DFT results

Q: What does HSEsol give for the (001) face of ZrInSn (space group Cmcm, No. 63) (10.4 Å slab) (remark: doubtful)?
A: The DOS near E_F (about ±0.2 eV) is 0.346 states/eV per atom.

Q: What does DFT-PBEsol give for a slab cut parallel to the (101̄0) plane of Ca₃MnGa₃Ge₂ (around 12 Å in thickness, indices relative to the ordered structure's axes, outermost Ca exchanged for Sr)?
A: The DOS near E_F (about ±0.2 eV) is 0.505 states/eV per atom, the DOS spin polarization near E_F is -22.26 % and the largest local spin magnetic moment μ_spin is 3.354 μB.